{"formula": "α-AgVO3", "case": "(001) slab, 7.9 Å film", "xc": "LDA+U", "remark": "doubtful: it includes the strain energy of another functional's geometry", "specific surface energy [J m-2]": 0.65}
{"formula": "HfNb2MoC4", "sg": "C2/m", "case": "(010) surface, 7.9 Å film", "xc": "PBEsol", "specific surface energy [J m-2]": 3.29}
{"formula": "Fr2Te3", "sg": "Cmc21", "case": "(110) slab, 13.9 Å film", "xc": "rMS-RPBEl", "remark": "doubtful: it includes the strain energy of another functional's geometry", "specific surface energy [J m-2]": 0.05}
{"formula": "monoclinic ZnAs2", "case": "(001) slab, 3.9 Å film", "xc": "r2SCAN+rVV10+SOC", "remark": "doubtful: it includes the strain energy of another functional's geometry", "specific surface energy [J m-2]": 0.64}
{"formula": "Fe2Pd8Al", "sg": "C2/m", "case": "(100) slab, 13.2 Å film", "xc": "HSE06", "remark": "doubtful: it includes the strain energy of another functional's geometry", "specific surface energy [J m-2]": 1.58}
{"formula": "Sr3P2", "sg": "P-3m1", "case": "(10-10) slab, 4.4 Å film", "xc": "mBEEF", "remark": "doubtful: it includes the strain energy of another functional's geometry", "specific surface energy [J m-2]": 1.10}
{"formula": "La2Pd6Sn", "sg": "P-3m1", "case": "(10-11) slab, 3.9 Å film", "xc": "PET-OMAD-S (machine-learned potential)", "specific surface energy [J m-2]": 1.21}
{"formula": "CrIr5", "sg": "P-62m", "case": "(10-10) surface, 4.1 Å film", "xc": "PBEsol", "specific surface energy [J m-2]": 3.56}